DFT results

Compound  Space group  Case  expt.  Theory  Remark  Computed band gap Eg [eV]
AlIn3Te8  C2/m  on the lattice of AlIn3Se8  -  HSE06+D3(BJ)  -  0.00
ScYPt2  P4/mmm  -  -  DFT (PBEsol)  -  0.00
BaPtZn2Ge  I4mm  -  -  MS0  -  0.00
Zr5Mo  C2/m  -1.2% biaxial strain in the (001) plane  -  HSE06 hybrid DFT  -  0.00
Cs2SnCl3I  I4mm  -  -  HSE06 hybrid DFT  -  2.14
Sr2LaAl9  R-3m  on the lattice of Ca2LaAl9  -  HSE12+SOC  -  0.00
AuNi  Pm-3m  -  -  HSE06 hybrid DFT  -  0.00
ZrPtSi  Pnma  -  -  M06-SX  -  0.00
Ca2SnS3  C2/c  on the lattice of Sr2SnS3  -  DFT (PBEsol)  -  1.82
HgMg4Se4Te  Imm2  -  -  HSE06 hybrid DFT  -  2.12
NbTaSi2C4  P3m1  -  -  r²SCAN+SOC  -  0.00
3R-WS2  -  +2.4% uniaxial strain along [11-20]  unstrained WS2 (3R, R3m): optical gap = 2.07 eV  GFN1-xTB (tight binding)  doubtful: it relaxed to a cell whose proportions differ from the given one's by over 8%  1.59
CuY3N2S2  P-4m2  -  -  HSE06 hybrid DFT  -  1.72
GaAl2Sb3  P31m  -  -  DD-r²SCANH  -  1.24
BaSrPdZn  R3m  -  -  HSEsol  -  0.00
InB3AsPSb2  P1  -  -  SOGGA11  -  0.16